First-principles data

crystal & symmetry & functional & remark & E$_{f}$ [eV/atom] & experiment \\
\hline
tin selenide (SnSe) & No. 186 & TPSS & doubtful: it includes the strain energy of another functional's geometry & -0.4 & SnSe (Pnma): formation enthalpy -91 kJ/mol \\
Zr2Ti2PbSn & I4mm & HSE06 & - & -0.4 & - \\
CaInLiS$_{3}$ & No. 12 & r2SCAN+rVV10 & - & -1.6 & - \\
Cs$_{2}$CaCdBr$_{6}$ & No. 225 & r2SCAN & - & -2.0 & - \\
magnesium indium telluride (MgIn$_{2}$Te$_{4}$) & No. 111 & PET-MAD-S 1.6 (machine-learned potential) & - & -0.7 & - \\
HfZrTiTe5S & P1 & HSE06+D3(BJ) & - & -1.1 & - \\
BaCdOPo & No. 186 & PBEsol & - & -1.4 & - \\
RuPdZn$_{2}$ & No. 123 & HSE06 & doubtful: it includes the strain energy of another functional's geometry & -0.3 & - \\
GaAl2Sb3 & P31m & r2SCAN & - & -0.2 & - \\
InGa$_{2}$B$_{2}$Bi$_{5}$ & No. 160 & PBEsol & - & 0.5 & - \\
Hf3TaSe6Te2 & P2/m & r2SCAN & doubtful: it includes the strain energy of another functional's geometry & -1.2 & - \\
BaSr$_{2}$ZrSn$_{2}$O$_{9}$ & No. 156 & r2SCAN & - & -2.8 & - \\